formula & symmetry & system & functional & remark & result & experiment \\
\hline
PbZnSeTe & R3m, #160 & 2D sheet, 1L nanosheet & PBE+D3(BJ) & doubtful & ionization potential (IP) 5.6 eV & - \\
Cs5AgSeS2 & Cm & - & PBEsol & - & m$_h$* (harmonic average over directions) 2.495 mₑ & - \\
PAsO$_4$ & Pnma, #62 & - & HSE06@PBE & - & theoretical minimum direct energy gap 6.516 eV & - \\
ordered Mg$_{0.5}$Cd$_{0.5}$Cl$_{2}$ & No. 13 & - & PBE+D3(BJ) & - & theoretical band gap E$_g$ 4.0 eV & - \\
alpha-cristobalite silicon dioxide & P4$_1$2$_1$2, #92 & - & PBE+D3(BJ) & doubtful: it includes the strain energy of another functional's geometry & heat of formation -2.8 eV atom⁻¹ & formation enthalpy = -909 kJ/mol, or -3.14 eV/atom (α-cristobalite, 298 K) \\
WMo$_2$S$_6$ & Cm, #8 & 2D sheet, 4-layer stack & PBE+D3(BJ) & - & theoretical minimum direct energy gap 0.905 eV & - \\
SnPb3Te4 & Pm-3m & - & PBE & - & B$_0$ 40 GPa & - \\
(001) BaPtGe surface & P2$_1$3, #198 & 13.7 Å thick film & SCAN & doubtful: it includes the strain energy of another functional's geometry & surface formation energy 1.0 J/m² & - \\